DFT results

- La1 Sn1 (Pnma), (410) face: DFT-r2SCAN (remark: on (410), next to La and Sn) r²SCAN barrier height ΔE‡ for dissociating adsorbed N₂ 0.67 eV
- Ir1 La2 O6 (P2₁/c): DFT-r2SCAN volume 14.7 A^3/atom